Simulation summary

(113) RaSeS surface (#123) by r2SCAN+rVV10 → surface energy γ 0.41 J/m2
(211) Th2Ge surface (#140) by DFT-PBE → surface energy γ 1.25 J/m2
(110) cubic ReO3 surface (#221) by DFT (r2SCAN) → surface energy γ 0.87 J/m2
(110) La3Sb surface (#221) by DFT-PBE → surface energy γ 0.84 J/m2
MnP-type WP (Pnma), (101) surface by DFT-PBE → surface energy γ 1.45 J/m2
(100) double perovskite Ba2ScSbO6 surface by DFT (r2SCAN) → surface energy γ 1.23 J/m2
(111) cubic Laves phase SrPd2 surface, alternative slab cut by DFT (r2SCAN) → surface energy γ 1.05 J/m2
(001) KSiHS surface (#62) by r2SCAN+rVV10 → surface energy γ 0.24 J/m2
(010) Cs3LuAs2 surface (#49) by r2SCAN+rVV10 (remark: may be polar) → surface energy γ 0.40 J/m2
(0001) HgSb2O6 surface (#162), alternative slab cut by r2SCAN+rVV10 (remark: may be polar) → surface energy γ 1.48 J/m2
(001) CsAuGa2Al4 surface (#123) by r2SCAN+rVV10 → surface energy γ 0.59 J/m2
(111) LaH3 surface (#225), alternative slab cut by DFT-PBE → surface energy γ 0.90 J/m2
(010) Ra3CoScO6 surface (#63), non-spin-polarized by DFT (r2SCAN) → surface energy γ 0.33 J/m2
(100) BaNiP surface (#64), non-spin-polarized by DFT (r2SCAN) → surface energy γ 0.57 J/m2
(110) inverse perovskite Lu3InN surface by r2SCAN+rVV10 → surface energy γ 1.80 J/m2
O3-NaCoO2 (R-3m), (10-17) surface, no spin by r2SCAN+rVV10 → surface energy γ 1.53 J/m2